Computed values

We ran PBEsol on the Rb2NaZrOF5 (100) surface (I4mm) (slab thickness = 6.1 Å) and found that its electron affinity is 1.7 eV.

We ran SG4 on the (010) surface of Zr2NiS4 (Cm) (9.1 Å film) and found that its electron affinity is 4.3 eV.

We ran PBEsol on the (100) surface of Cd2HgS2Te (I-4m2) (10.8 Å film) and found that its electron affinity is 4.5 eV.

When the (110) surface of Ca2CdSb2 (Pnma) (7.7 Å film) is calculated with HSE03, the electron affinity is 3.3 eV.

We ran PBEsol on the MgSn2Sb2 (010) surface (Cmc2_1) (slab thickness = 8.6 Å) and found that its electron affinity is 4.2 eV.

We ran LDA on a neutral vacancy on the Zr sublattice in a sheet of ZrSnS4 (calculated in a cell of 36 atoms) (remark: doubtful) and found that its electron affinity is 5.4 eV.

When a (110) film of BaPdTe (about 11 Å thick (on the ordered crystal's own axes), with Ca for the outermost Ba) is calculated with HSE06, the electron affinity is 3.2 eV.

When the (110) surface of Fr2PdH6 (Fm-3m) (12.8 Å film) is calculated with PBEsol, the electron affinity is 1.7 eV.